Calculated properties

formula  symmetry  system  functional  remark  result
Cd2 Mg2 S5 Zn1  Imm2, #44  Te replacing S (Te$_\text{S}$) (site 5 of 5), site fraction 1/15  r²SCAN+rVV10  doubtful: it includes the strain energy of another functional's geometry  substitution energy 1.3 eV
calcium nitride hydride (Ca$_2$NH)  Fd$\bar{3}$m, #227  (110) slab, d$_{slab}$ = 8.8 Å  HSE  -  electron affinity 1.2 eV
Co9 Ir1  P$\bar{6}$m2, #187  Pd replacing Co (Pd$_\text{Co}$) (site 1 of 5), with 11.1% palladium  r²SCAN  -  electronic density of states near the Fermi level (within about 0.4 eV) 0.848 states/eV per atom; near-E$_F$ spin polarization -57.54 %; M$_{tot}$ per cell 15.44 μ_B; highest spin magnetic moment among all atomic sites 2.070 μ_B
L12 PtNi$_3$  -  Ca replacing Ni (Ca$_\text{Ni}$), site fraction 1/24  GGA-PBEsol  -  electronic density of states near the Fermi level (within about 0.4 eV) 1.474 states/eV per atom; near-E$_F$ spin polarization -50.61 %; highest spin magnetic moment among all atomic sites 0.793 μ_B